First-principles data

Formula	Space group	Method	Interband imaginary permittivity ε″ at 3 eV	Interband imaginary permittivity ε″ at 5 eV
orthorhombic Al3 La3 Zn2	Cmcm, no. 63	r2SCAN meta-GGA	11	6.9